HSE06 predicts that two Cl atoms substituting for neighbouring S atoms in the same atomic plane of free-standing monolayer 2H-MoS<sub>2</sub> has a most stable charge with Fermi level in mid gap of 1 e, a highest stable charge of 2 e and a lowest stable charge of 0.00 e.
HSE06 predicts that Sc adatom on free-standing monolayer 2H-MoSe<sub>2</sub> has a most stable charge with Fermi level in mid gap of 1 e, a highest stable charge of 2 e and a lowest stable charge of 0.00 e.